Simulation summary

* O8TaV3 (space group Pmmm), in the TaNb3O8 lattice: PBE average nearest-neighbor distance ⟨d_NN⟩ 1.982 Å, avg. NN distance at the V site (6 neighbors) 2.049 Å
* CrN4Nb3 (space group Imm2), -1.5% biaxial strain in (010), no Poisson relaxation: PBEsol average nearest-neighbor distance ⟨d_NN⟩ 2.117 Å, smallest first-neighbour distance of niobium 2.122 Å, longest Nb–neighbour distance in the first coordination sphere 2.230 Å
* CoNi2Si6 (space group I4/mmm), +2.25% shear, axes [001] and [100]: PBE average nearest-neighbor distance ⟨d_NN⟩ 2.316 Å, smallest first-neighbour distance of cobalt 2.309 Å, longest Co–neighbour distance in the first coordination sphere 2.332 Å
* SrLaScO4 (space group I4mm), on the lattice of SrLaAlO4: PBEsol average nearest-neighbor distance ⟨d_NN⟩ 2.076 Å, avg. NN distance at the Sc site (6 neighbors) 1.985 Å
* CoNi3Si8 (space group C2/m), +2.4% shear, axes [010] and [100]: PBE average nearest-neighbor distance ⟨d_NN⟩ 2.322 Å, smallest first-neighbour distance of nickel 2.327 Å, longest Ni–neighbour distance in the first coordination sphere 2.367 Å
* CoI2, nanosheet, in the FeI2 lattice: PBEsol average nearest-neighbor distance ⟨d_NN⟩ 2.655 Å, vertical distance between the top and bottom atoms 2.789 Å, avg. NN distance at the Co site (6 neighbors) 2.655 Å
* Pt3Zn (space group Pm-3m), in the Pt3Sn lattice: PBEsol average nearest-neighbor distance ⟨d_NN⟩ 2.833 Å, avg. NN distance at the Zn site (12 neighbors) 2.833 Å
* HfTiSe2Te2, sheet, +2.4% uniaxial strain in its plane, at right angles to a shortest lattice vector, other dimensions held: PBE average nearest-neighbor distance ⟨d_NN⟩ 2.689 Å, vertical distance between the top and bottom atoms 3.600 Å, smallest first-neighbour distance of titanium 2.619 Å, longest Ti–neighbour distance in the first coordination sphere 2.802 Å
* Ca2Hg3Sn (space group R-3m), in the Ca2Hg3Ge lattice: PBE average nearest-neighbor distance ⟨d_NN⟩ 3.137 Å, avg. NN distance at the Sn site (6 neighbors) 3.044 Å
* C2GeSi2Sn (space group Cm), under uniaxial strain of -3% in the [001] direction, other dimensions fixed: PBEsol average nearest-neighbor distance ⟨d_NN⟩ 2.000 Å, smallest first-neighbour distance of silicon 1.871 Å, longest Si–neighbour distance in the first coordination sphere 1.978 Å
* AgAl6CoCu2 (space group P3m1), +4.5% shear, axes [1-100] and [11-20]: PBEsol average nearest-neighbor distance ⟨d_NN⟩ 2.413 Å, smallest first-neighbour distance of aluminum 2.348 Å, longest Al–neighbour distance in the first coordination sphere 3.123 Å
* C3Mo2N4Ti5 (space group Cm), +3% biaxial strain in (001), no Poisson relaxation: PBEsol average nearest-neighbor distance ⟨d_NN⟩ 2.114 Å, smallest first-neighbour distance of titanium 2.098 Å, longest Ti–neighbour distance in the first coordination sphere 2.214 Å
* Hf2N6TiZr3 (space group Cm), +1.5% biaxial strain in (001), no Poisson relaxation: PBEsol average nearest-neighbor distance ⟨d_NN⟩ 2.223 Å, smallest first-neighbour distance of nitrogen 2.188 Å, longest N–neighbour distance in the first coordination sphere 2.326 Å
* GeO6Si2 (space group C222), under uniaxial strain of +1.6% in the [001] direction, other dimensions fixed: PBE average nearest-neighbor distance ⟨d_NN⟩ 1.643 Å, smallest first-neighbour distance of oxygen 1.627 Å, longest O–neighbour distance in the first coordination sphere 1.750 Å
* GeSi4Sn2 (space group R3m), +1% biaxial strain in (0001), no Poisson relaxation: PBE average nearest-neighbor distance ⟨d_NN⟩ 2.488 Å, smallest first-neighbour distance of tin 2.574 Å, longest Sn–neighbour distance in the first coordination sphere 2.765 Å
* Ta2Nb2ZrMoN6 (space group P-6), on the lattice of Ta2Nb2VMoN6: r2SCAN average nearest-neighbor distance ⟨d_NN⟩ 2.053 Å, avg. NN distance at the Zr site (6 neighbors) 2.180 Å